{"compound": "wurtzite ZnO", "space_group": "P6_3mc, hexagonal", "system": "native O interstitial (O_i), q = 0", "method": "r2SCAN", "remark": "such values missed their lab check, which had only other elements", "initial-state Zn 2p binding-energy shift from the perfect crystal (mean over 2 atoms 1.9 Å from the defect's centre) [eV]": 0.11, "initial-state Zn 2p binding-energy shift from the perfect crystal (one atom 2.6 Å from the defect's centre) [eV]": -0.11, "initial-state Zn 2p binding-energy shift from the perfect crystal (one atom 2.7 Å from the defect's centre) [eV]": 0.08, "initial-state Zn 2p binding-energy shift from the perfect crystal (one atom 2.9 Å from the defect's centre) [eV]": 0.00, "initial-state Zn 2p binding-energy shift from the perfect crystal (one atom 3.2 Å from the defect's centre) [eV]": 0.00}